First-principles data

PBEsol ΔSCF on HSE06 geometries run on SiO2 on Si(110), Si atom (bonded to 1 H at 1.51 Å, 1 O at 1.68 Å and 2 Si at 2.32 to 2.35 Å; bonded to the added H; 0.3 Å into the Si from the interface) at interstitial H (charge -1; 1.1 Å into the amorphous SiO2 from the interface) in a stack (remark: atoms' shifts narrowly missed their lab check; one small model of the interface; the frozen core made Si's shifts 12% too large in test molecules) finished: ΔBE(Si 2p) vs. the interior mean of defect-free Si = 0.11 eV, initial-state Si 2p CLS vs. the mean line of the defect-free Si interior = -0.37 eV, ΔBE(Si 2p), final-state term, w.r.t. mean line inside defect-free Si = 0.48 eV
PBEsol ΔSCF on HSE06 geometries run on SiO2 on the polar faces of 4H-SiC, Si atom (bonded to 3 O at 1.62 to 1.67 Å and 1 Si at 2.49 Å; 1.3 Å from the defect's centre; 4.6 Å into the amorphous SiO2 from the interface at the C face (000-1) of 4H-SiC) at an O vacancy (charge 0; 4.3 Å into the amorphous SiO2 from the interface at the C face (000-1) of 4H-SiC) in a stack (remark: atoms' shifts narrowly missed their lab check; one small model of the interface; the frozen core made Si's shifts 12% too large in test molecules) finished: change in the same atom's Si 2p binding energy on introducing the defect = -0.58 eV, Si 2p chemical shift due to initial-state effects, relative to the same atom in the defect-free system = -0.04 eV, final-state relaxation contribution to the Si 2p BE shift vs. the same atom with no defect = -0.54 eV